Calculated properties

* thermal ALD of MoSi2 on Mo/Si-terminated tetragonal MoSi2(110) from MoH2Cp2, then SiH3CH3, doses: 10 Pa for 2 s then 100 Pa for 10 s, with 5 s purges: a mean-field microkinetic model on RPBE//rev-vdW-DF2 (worse than guessing on published processes) (remark: this model missed its lab check; the precursor already loosens a ligand as it lands; the model has no sink for the precursor's carbon, so any that stays limits growth; no growth of MoSi2, with solid C favoured; that may be false, as this functional puts deposition too far uphill) net Mo loading per cycle at T = 400 °C 0.00 atoms/nm², net Si loading per cycle at T = 400 °C 0.00 atoms/nm²
* thermal ALD of Mo on an Mo(110) substrate with sequential MoCp2Cl2 and B$_{2}$H$_{6}$ exposures, MoCp2Cl2 first, doses: 10 Pa for 2 s then 100 Pa for 10 s, with 5 s purges: a mean-field microkinetic model on optB88-vdW//rev-vdW-DF2 (worse than guessing on published processes) (remark: this model missed its lab check; the precursor already loosens a ligand as it lands; the model has no sink for the precursor's carbon, so any that stays limits growth; no growth of Mo, with solid B13C2 favoured; that may be false, as this functional puts deposition too far uphill) net Mo loading per cycle at T = 100 °C 0.00 atoms/nm²
* Mo$_{5}$Si$_{3}$ thermal ALD with alternating MoCl$_{4}$ and SiH$_{2}$I$_{2}$ pulses, MoCl$_{4}$ first, on Si-terminated Mo$_{5}$Si$_{3}$(110), doses: 10 Pa for 2 s then 100 Pa for 10 s, with 5 s purges: a mean-field microkinetic model on rev-vdW-DF2 (worse than guessing on published processes) (remark: this model missed its lab check; some by-products' volatility is assumed; no growth of Mo5Si3; that may be false, as this functional puts deposition too far uphill) net Mo loading per cycle at T = 100 °C 0.00 atoms/nm², net Si loading per cycle at T = 100 °C 0.00 atoms/nm², net Mo loading per cycle at T = 200 °C 0.00 atoms/nm², net Si loading per cycle at T = 200 °C 0.00 atoms/nm²